crystal; theory; remark; result
F-43m GaAs(100) on I-42d ZnGeAs2(100), fit 2; r2SCAN+rVV10 with dielectric-dependent hybrid r2SCAN band edges; not checked against measurements; "ΔE_v (GaAs relative to ZnGeAs₂) -0.17 eV; ΔE_c (GaAs relative to ZnGeAs₂) 0.21 eV"
SrSnO₃(010) grown on cubic C(100); r2SCAN+rVV10 with HSE06 band edges; -; "ΔE_v (SrSnO₃ relative to C) -1.46 eV; ΔE_c (SrSnO₃ relative to C) -3.19 eV"